SrIrF6 [R-3] was studied in r²SCAN shifted to the HSE06 gap, where its ordinary index no at 589 nm (E ⊥ c) equals 1.64 and its refractive index at 589 nm for light polarized along c equals 1.76. K2PbBe2F8 [R-3m] was studied in r²SCAN shifted to the HSE06 gap, where its ordinary index no at 589 nm (E ⊥ c) equals 1.54 and its refractive index at 589 nm for light polarized along c equals 1.55. ZnPo [P63mc] was studied in r²SCAN+rVV10 shifted to the HSE06 gap, where its ordinary index no at 589 nm (E ⊥ c) equals 3.42 and its refractive index at 589 nm for light polarized along c equals 3.39. ordered Cs1.5K0.5CuAs [Pm] was studied in r²SCAN+rVV10 shifted to the HSE06 gap, where its index of refraction at 589 nm along a principal axis tilted 27° from a equals 2.65, its refractive index (589 nm, 47° from c) equals 3.04 and its refractive index n along [010] at λ = 589 nm equals 3.42. C10H14FN5O5 [P2_1] was studied in r²SCAN+rVV10 shifted to the HSE06 gap, where its refractive index n along [010] at λ = 589 nm equals 1.53, its refractive index (589 nm, 32° from c) equals 1.77 and its index of refraction at 589 nm along a principal axis tilted 46° from a equals 1.83. Br10La6Rh [P-1] was studied in r²SCAN+rVV10 shifted to the HSE06 gap, where its index of refraction at 589 nm along a principal axis tilted 45° from a equals 1.77, its refractive index (589 nm, 36° from c) equals 1.90 and its index of refraction at 19° to the b-axis for a wavelength of 589 nm equals 2.15. BrClTi [Pmn2_1] was studied in r²SCAN+U+rVV10 shifted to the HSE06 gap, where its na(589 nm) equals 2.04, its refractive index n along [010] at λ = 589 nm equals 2.08 and its refractive index at 589 nm for light polarized along c equals 1.90. Within r²SCAN shifted to the HSE06 gap, BaClO3V [Pnma] is found to have a na(589 nm) of 1.98, a refractive index n along [010] at λ = 589 nm of 2.12 and a refractive index at 589 nm for light polarized along c of 2.03. Within r²SCAN+rVV10 shifted to the HSE06 gap, I2InNa [R3m] is found to have an ordinary index no at 589 nm (E ⊥ c) of 2.35 and a refractive index at 589 nm for light polarized along c of 2.50. BiCu2O4 [I4_1/a] was studied in r²SCAN shifted to the HSE06 gap, where its ordinary index no at 589 nm (E ⊥ c) equals 3.23 and its refractive index at 589 nm for light polarized along c equals 3.87. C6H15Cl3N3Sc [P2_1/m] was studied in r²SCAN+rVV10 shifted to the HSE06 gap, where its refractive index (589 nm, 27° from c) equals 1.61, its index of refraction at 589 nm along a principal axis tilted 57° from a equals 1.65 and its refractive index n along [010] at λ = 589 nm equals 1.65. Within r²SCAN shifted to the HSE06 gap, Mg3Nb2O8 [C2/m] is found to have an index of refraction at 589 nm along a principal axis tilted 53° from a of 1.92, a refractive index (589 nm, 32° from c) of 1.95 and a refractive index n along [010] at λ = 589 nm of 1.96. Cu2MnSiTe4 [I-42m] was studied in r²SCAN+rVV10 shifted to the HSE06 gap, where its ordinary index no at 589 nm (E ⊥ c) equals 3.63 and its refractive index at 589 nm for light polarized along c equals 3.89. C14H10AgN5O3S2 [P2/c] was studied in r²SCAN+rVV10 shifted to the HSE06 gap, where its index of refraction at 589 nm along a principal axis tilted 14° from a equals 1.68, its refractive index n along [010] at λ = 589 nm equals 2.18 and its refractive index (589 nm, 19° from c) equals 2.32. Within r²SCAN+rVV10 shifted to the HSE06 gap, Tl3ScS3 [P21/m] is found to have a refractive index n along [010] at λ = 589 nm of 3.32, a refractive index (589 nm, 41° from c) of 3.33 and an index of refraction at 589 nm along a principal axis tilted 44° from a of 3.49. C4H8BF4LiO [P2_1/c] was studied in r²SCAN+rVV10 shifted to the HSE06 gap, where its index of refraction at 589 nm along a principal axis tilted 12° from a equals 1.45, its refractive index (589 nm, 32° from c) equals 1.46 and its refractive index n along [010] at λ = 589 nm equals 1.47. Within r²SCAN shifted to the HSE06 gap, As2CuF12O4Se2 [C2] is found to have a refractive index n along [010] at λ = 589 nm of 1.55, an index of refraction at 589 nm along a principal axis tilted 51° from a of 1.59 and a refractive index (589 nm, 13° from c) of 1.62. Cl2Tl [I4_1/a] was studied in r²SCAN+rVV10 shifted to the HSE06 gap, where its ordinary index no at 589 nm (E ⊥ c) equals 2.07 and its refractive index at 589 nm for light polarized along c equals 2.06. Mg2Mn3S8V [C2/m] was studied in r²SCAN shifted to the HSE06 gap, where its refractive index at 589 nm nearly normal to the bc plane equals 1.50, its refractive index n along [010] at λ = 589 nm equals 2.38 and its refractive index (589 nm, 7° from c) equals 2.85. Bi6WO12 [R-3] was studied in r²SCAN shifted to the HSE06 gap with spin–orbit coupling, where its ordinary index no at 589 nm (E ⊥ c) equals 2.62 and its refractive index at 589 nm for light polarized along c equals 2.60. CsF6SrTi [Imma] was studied in r²SCAN+U shifted to the HSE06 gap, where its na(589 nm) equals 1.48, its refractive index n along [010] at λ = 589 nm equals 1.50 and its refractive index at 589 nm for light polarized along c equals 1.50. Fe7O15Ti3 [Cc] was studied in r²SCAN+U shifted to the HSE06 gap, where its refractive index n along [010] at λ = 589 nm equals 2.51, its refractive index at 589 nm nearly normal to the bc plane equals 2.51 and its refractive index (589 nm, 3° from c) equals 2.63. Within r²SCAN+U shifted to the HSE06 gap, NiO6RhRu [P-31c] is found to have an ordinary index no at 589 nm (E ⊥ c) of 2.22 and a refractive index at 589 nm for light polarized along c of 2.48. H2Na2SSe [Pmc2_1] was studied in r²SCAN shifted to the HSE06 gap, where its na(589 nm) equals 1.69, its refractive index n along [010] at λ = 589 nm equals 1.70 and its refractive index at 589 nm for light polarized along c equals 1.68.